We ran PBE+D3(BJ) on a two-dimensional crystal of InGaSSe (space group #160) (2 layers) (remark: doubtful) and found that its ionization energy is 5.30 eV.
We ran DFT-r2SCAN on the (001) surface of GeSiO4 (space group P21) (21.4 Å film) and found that its ionization energy is 8.34 eV.
We ran DFT-HSE06 on a two-dimensional crystal of 2H-WSSe (3 layers) (remark: doubtful) and found that its ionization energy is 3.95 eV.
When a sheet of Pt3Se2S4 is calculated with DFT (LDA), the ionization energy is 6.26 eV.
We ran PBE0@PBE on the (010) surface of monoclinic HfO2 (space group P21/c) (7.8 Å film) and found that its ionization energy is 5.39 eV.
When the Ga5P3As2(100) surface (space group #119) (4.0 Å film) is calculated with DFT-PBE, the ionization energy is 5.28 eV.
When the GaAl2P2As(11-20) surface (space group #156) (3.9 Å film) is calculated with HSE06@PBE, the ionization energy is 6.19 eV.
We ran HSE06@PBE on the wurtzite tin monocarbide(11-20) surface (space group #186) (7.1 Å film, hydrogen-capped) and found that its ionization energy is 5.26 eV.
When the zirconium titanate(100) surface (space group #51) (7.8 Å film) is calculated with DFT-HSE06, the ionization energy is 7.67 eV.
We ran DFT (LDA) on the (001) surface plane of low cristobalite (silicon(IV) oxide) (5.1 Å film) and found that its ionization energy is 7.92 eV. Measurements on SiO2 (amorphous) find an ionisation energy of 9.4 eV.
We ran HSEsol on the Ga2AlSb3(100) surface (space group #44) (6.6 Å film) and found that its ionization energy is 5.15 eV.
When a two-dimensional crystal of ZrSSe (space group #156) (3 layers) is calculated with DFT (LDA) (remark: doubtful), the ionization energy is 5.99 eV.
When the PbCdTe2(11-20) surface (space group #166) (4.4 Å film) is calculated with DFT-PBEsol, the ionization energy is 4.92 eV.
We ran DFT (LDA) on the zinc-blende carborundum(110) surface (10.8 Å film, hydrogen-capped) and found that its ionization energy is 5.05 eV.
We ran DFT (LDA) on the barium carbonate(11-20) surface (space group #160) (5.4 Å film) and found that its ionization energy is 5.60 eV.
We ran optB88-vdW on a two-dimensional crystal of InGaSeTe (space group #160) (1 layer) (remark: doubtful) and found that its ionization energy is 5.11 eV.